Calculated properties

We ran LDA (VWN) on SnO (Pmn2₁, orthorhombic) (remark: doubtful: it includes the strain energy of another functional's geometry) and found that its ΔE relative to Cmc21 is -32.64 meV atom⁻¹.
We ran revPBE on BiPd (Pm-3m) (remark: doubtful: it includes the strain energy of another functional's geometry) and found that its ΔE relative to Cmc21 is 54.61 meV atom⁻¹.
We ran r²SCAN on TiTaO₄ (Cmmm, orthorhombic) (remark: doubtful: it includes the strain energy of another functional's geometry) and found that its ΔE relative to Cmc21 is -152.2 meV atom⁻¹.